Within HSE06 on r²SCAN geometries, a Ga atom (bonded to 4 O; 3.39 Å from the defect) at interstitial H (charge -1; as a hydroxyl; nearest metals Ga at 2.4 Å, Zn at 2.6 Å, In at 2.8 Å, Zn at 3.3 Å and Zn at 3.4 Å) in InGaZnO₄ (amorphous, low density, 4.75 g/cm³) (remark: such values missed their lab check; a learned potential made the glass; metals trap two of the electrons, and in HSE06 such forms are almost never as stable as charge +1; includes a lasting rearrangement of the glass) is found to have a nuclear quadrupole coupling constant C_Q of ⁷¹Ga of 17.6 MHz.